DFT results

| formula | system | method | remark | smallest-magnitude principal value of the ¹⁹⁹Hg hyperfine tensor [MHz] | ¹⁹⁹Hg hyperfine tensor eigenvalue of intermediate absolute value [MHz] | ¹⁹⁹Hg principal hyperfine constant A_3 (largest in magnitude) [MHz] |
|---|---|---|---|---|---|---|
| zinc-blende GeSi | substitutional mercury on the silicon site, an ordered alloy, charge -1, spin 1/2, about Cs symmetry, nucleus: Hg with 4 Ge at 2.50 to 2.63 Å, part of the defect, 2.63 Å from the atom with the most spin | HSE | sensitive to the k-mesh; the isotropic part lacks core polarization | -98.6 | -514 | -521 |